Compound & Case & Functional & Remark & Result \\
\hline
β-Si$_{3}$N$_{4}$(0001), surface coverage 6.0 NH$_{2}$ nm⁻² and 6.0 NH nm⁻² & reaction N-H* + Sb(NMe2)3 → N-Sb(NMe2)2* + HNMe2 (first ligand exchange), 1.50 nm² surface cell & rev-vdW-DF2//r2SCAN+rVV10 & r2SCAN+rVV10 missed its lab check on barriers; includes a rearrangement after desorption & overall barrier (largest rise from any state to a later one, desorption included) 0.79 eV \\
hydroxylated ZrO$_{2}$ (monoclinic) (001), 7.5 bridging OH/nm^2 & reaction O-H* + Ta(NMe2)5 → O-Ta(NMe2)4* + HNMe2 (first ligand exchange), 1.07 nm² surface cell & ωB97M-V//r2SCAN+rVV10 & r2SCAN+rVV10 missed its lab check on barriers; the path ends above the lowest product, and the step's own rise may be far lower & overall barrier (largest rise from any state to a later one, desorption included) 1.15 eV \\
hydroxylated ($\bar{1}$11) surface of monoclinic HfO$_{2}$, bearing 2.3 terminal and 2.3 bridging OH groups per square nanometre & reaction O-H* + Sn(NMe2)4 → O-Sn(NMe2)3* + HNMe2 (first ligand exchange), 1.31 nm² surface cell & r2SCAN+rVV10 & this method missed its lab check on barriers; the path ends above the lowest product, and the step's own rise may be far lower & overall barrier (largest rise from any state to a later one, desorption included) 0.65 eV \\
in-diffusion of N at Si/Ti-terminated C54-TiSi$_{2}$(131) & axes a < b < c, the most weakly bound atom of an adsorbed layer of 9.5 N atoms/nm² (7 per cell), with the others left on the surface, from its most stable site on the surface to that up to 2.15 Å deep & RPBE on rescaled rev-vdW-DF2 geometries & not checked against measurements; the layer reconstructs the surface, and other reconstructions may be lower; a lower route may have been missed & overall barrier (without zero-point energy) 1.79 eV \\
α-cristobalite SiO2(101) with 4.9 single silanols per nm² & reaction Al-O-H* + Hf(NMe2)4 → Al-O-Hf(NMe2)3* + HNMe2 (next cycle's ligand exchange; following O-H* + AlMe3 → O-AlMe2* + CH4 and then O-AlMe2* + H2O → O-AlMe(OH)* + CH4 and then O-AlMe(OH)* + H2O → O-Al(OH)2* + CH4; the grafted Al is bonded to one O and one OH of the surface), 1.63 nm² cell & RPBE//r2SCAN+rVV10 & r2SCAN+rVV10 missed its lab check on barriers; a barrierless path may exist; a higher saddle may lie on the way; a lower path may exist; other bonds change too; the path ends above the lowest product, and the step's own rise may be far lower; the starting surface has a lower form & overall barrier (largest rise from any state to a later one, desorption included) 0.49 eV \\
Ge(100)-(2×1):H, one H per surface dimer atom & reaction Ge-H* + Ti(OiPr)4 → Ge-Ti(OiPr)3* + iPrOH (ligand exchange on a hydrogen-ended surface), 1.28 nm² surface cell & r2SCAN+rVV10 & not checked against measurements; the saddle may be that of another motion & overall barrier (largest rise from any state to a later one, desorption included) 0.95 eV \\
S diffusion into the stepped Mo(321) surface & S coverage 1.8 nm⁻², inward, lowest-energy surface site → lowest-energy site at 2.15–4.3 Å depth & rev-vdW-DF2 & not checked against measurements; the saddle leads to a state with a displaced host atom & overall barrier (without zero-point energy) 6.57 eV \\
hydroxylated β-Ga$_{2}$O$_{3}$(010) with a terminal-OH coverage of 5.8 per nm² and a bridging-OH coverage of 5.8 per nm² & reaction OH* + HCOOH → O2CH* + H2O (surface group's replacement), 1.37 nm² surface cell & HSE06-D3(BJ)//r2SCAN+rVV10 & not checked against measurements; no saddle was found; the barrier from the intact adsorbed state is unknown & overall barrier (largest rise from any state to a later one, desorption included) 0.69 eV \\